DFT results

At the DFT (r2SCAN) level, Ca1 Li1 N3 Np1 (P21/m, #11) shows an E(VB) − E(VB−1) in the spin channel of the valence-band maximum of 0.05 eV. At the r2SCAN+U level, Ca1 O5 Sn1 V1 (C2/c, #15) shows an E(VB) − E(VB−1) in the spin channel of the valence-band maximum of 2.15 eV. According to r2SCAN+U, CsBa2CoO4 (Cmcm) has an E(VB) − E(VB−1) in the spin channel of the valence-band maximum of 0.00 eV. At the r2SCAN+U level, distorted infinite-layer CaFeO2 shows an E(VB) − E(VB−1) in the spin channel of the valence-band maximum of 0.00 eV.